First-principles data

TiAl3 intermetallic (I4/mmm), F interstitial migration, fast-diffusion direction, parallel to the (001) plane
functional: RPBE + harmonic transition-state theory on rescaled r2SCAN geometries and vibrations
remark: not checked against measurements
log10 of the diffusivity in m²/s (100 °C): -9.1
log10 of the diffusivity in m²/s (400 °C): -8.2
log10 of the diffusivity in m²/s (800 °C): -7.7
activation energy of diffusion (Arrhenius slope at 400 °C): 0.15 eV
log10 of the diffusion prefactor D0 in m²/s (400 °C): -7.0

RuTi intermetallic (Pm-3m), H interstitial migration, quantum tunnelling not included
functional: r2SCAN + harmonic transition-state theory
remark: not checked against measurements
log10 of the diffusivity in m²/s (100 °C): -11.6
log10 of the diffusivity in m²/s (400 °C): -9.4
log10 of the diffusivity in m²/s (800 °C): -8.4
activation energy of diffusion (Arrhenius slope at 400 °C): 0.37 eV
log10 of the diffusion prefactor D0 in m²/s (400 °C): -6.7

Ti (P6_3/mmc), N interstitial migration, parallel to [001], where diffusion is fastest
functional: r2SCAN + harmonic transition-state theory
remark: this method missed its lab check on diffusivities
log10 of the diffusivity in m²/s (100 °C): -39.3
log10 of the diffusivity in m²/s (400 °C): -24.4
log10 of the diffusivity in m²/s (800 °C): -17.5
activation energy of diffusion (Arrhenius slope at 400 °C): 2.48 eV
log10 of the diffusion prefactor D0 in m²/s (400 °C): -5.9

titanium aluminum nitride (TiAlN2) (I4_1/amd), H interstitial migration, along [001], the slowest diffusion direction, tunneling neglected
functional: PBEsol + harmonic transition-state theory on rescaled r2SCAN geometries and vibrations
remark: not checked against measurements; most of the impurity would be trapped at vacancies, so a measured diffusivity would be lower
log10 of the diffusivity in m²/s (100 °C): -9.9
log10 of the diffusivity in m²/s (400 °C): -8.4
log10 of the diffusivity in m²/s (800 °C): -7.7
activation energy of diffusion (Arrhenius slope at 400 °C): 0.24 eV
log10 of the diffusion prefactor D0 in m²/s (400 °C): -6.5

vanadium silicide (VSi2) (P6_222), H interstitial migration, slowest diffusion direction, in the (001) plane, tunneling neglected
functional: r2SCAN + harmonic transition-state theory
remark: not checked against measurements
log10 of the diffusivity in m²/s (100 °C): -12.7
log10 of the diffusivity in m²/s (400 °C): -9.8
log10 of the diffusivity in m²/s (800 °C): -8.5
activation energy of diffusion (Arrhenius slope at 400 °C): 0.47 eV
log10 of the diffusion prefactor D0 in m²/s (400 °C): -6.3

titanium carbide (TiC) (Fm-3m), H interstitial migration, quantum tunnelling not included
functional: r2SCAN+rVV10 + harmonic transition-state theory on rescaled r2SCAN geometries and vibrations
remark: not checked against measurements; most of the impurity would be trapped at vacancies, so a measured diffusivity would be lower
log10 of the diffusivity in m²/s (100 °C): -11.9
log10 of the diffusivity in m²/s (400 °C): -9.5
log10 of the diffusivity in m²/s (800 °C): -8.2
activation energy of diffusion (Arrhenius slope at 400 °C): 0.43 eV
log10 of the diffusion prefactor D0 in m²/s (400 °C): -6.2

vanadium nitride (VN) (P-6m2), H interstitial migration, slowest diffusion direction, in the (001) plane, tunneling neglected
functional: RPBE + harmonic transition-state theory on rescaled r2SCAN geometries and vibrations
remark: not checked against measurements
log10 of the diffusivity in m²/s (100 °C): -28.6
log10 of the diffusivity in m²/s (400 °C): -18.3
log10 of the diffusivity in m²/s (800 °C): -13.6
activation energy of diffusion (Arrhenius slope at 400 °C): 1.72 eV
log10 of the diffusion prefactor D0 in m²/s (400 °C): -5.5

PtAl2 intermetallic (Fm-3m), H interstitial migration, quantum tunnelling not included
functional: r2SCAN + harmonic transition-state theory
remark: not checked against measurements; the saddle has a very soft mode, so its vibrations are rough
log10 of the diffusivity in m²/s (100 °C): -9.2
log10 of the diffusivity in m²/s (400 °C): -7.9
log10 of the diffusivity in m²/s (800 °C): -7.3
activation energy of diffusion (Arrhenius slope at 400 °C): 0.21 eV
log10 of the diffusion prefactor D0 in m²/s (400 °C): -6.4